DFT results

Calculations on VO(H2PO2)2·H2O (C2/c) with r2SCAN+U+rVV10 yield an average volume of vanadium atoms by Bader partitioning of 7.3 Å³, an average volume of hydrogen atoms by Bader partitioning of 6.4 Å³, an average volume of phosphorus atoms by Bader partitioning of 4.7 Å³ and an average volume of oxygen atoms by Bader partitioning of 15.6 Å³.

With r2SCAN+U, we obtain for PbBiFeTiO6 (Imm2) an oxygen 2p occupation number per atom of 5.0 and a mean energy of the filled oxygen 2p states measured from the valence band edge of -2.94 eV.

Calculations on Pd1 Sn3 Sr3 (C2/m) with r²SCAN yield an elastic constant C11 of 73.5 GPa, an elastic constant C12 of 25.4 GPa, an elastic constant C13 of 26.2 GPa, an elastic constant C22 of 83.8 GPa, an elastic constant C23 of 31.4 GPa and an elastic constant C33 of 77.6 GPa.

With r2SCAN+rVV10, we obtain for Sn4OSe3 (Pmn21) an electron effective mass along b of 0.25 m₀, an electron mass parallel to the a-axis of 1.4 m₀ and an effective mass of electrons along the crystallographic c axis of 3.5 m₀.

Calculations on Ba1 Mn1 Pb1 Se3 (Cmcm) with r2SCAN+rVV10 yield a hole effective mass along [001] of 0.33 m₀, a hole effective mass along a of 1.3 m₀ and a b-axis hole mass mh,b of 1.7 m₀.

Calculations on Bi2 Rh7 Sn1 Te2 (C2/m) with r²SCAN yield a product of resistivity and electron mean free path along the least favourable axis of 89.0 ×10⁻¹⁶ Ω m².

Calculations on La4 Pd1 Rh3 (Pmm2) with r²SCAN yield an enthalpy of formation of -0.80 eV atom⁻¹.

With r²SCAN, we obtain for Al2 C1 Mn2 Y1 (P4/mmm) an Y 4d partial density of states at the Fermi level per eV per Y atom of 0.43, a Mn 3d partial density of states at the Fermi level per eV per Mn atom of 0.52, an Al 3p partial density of states at the Fermi level per eV per Al atom of 0.15 and a C 2p partial density of states at the Fermi level per eV per C atom of 0.17.